First-principles data

With HSE06-D3(BJ)//r2SCAN+rVV10, we obtain for the reaction O-AlMe2* + tBuOH → O-AlMe(OtBu)* + CH4 (co-reactant's ligand exchange; following O-H* + AlMe3 → O-AlMe2* + CH4; the grafted Al is bonded to one O and one OH of the surface) on (101) surface of α-cristobalite SiO2 with 4.9 Q³ silanols per nm² (A_cell = 1.63 nm²) a calculated E_gap (thin slab, incl. surface states, before reaction) of 5.93 eV, a pre-reaction HOMO level of the slab relative to E_vac of -7.30 eV, a slab ε_LUMO referenced to the vacuum level (before reaction) of -1.37 eV, a calculated band gap E_g of the thin slab with surface states at the transition-state geometry of 6.62 eV, a calculated thin-slab band gap with surface states for the product surface after any gaseous product has desorbed of 7.08 eV and a top of the slab's occupied states referenced to vacuum after the step once any gaseous product has left of -8.05 eV.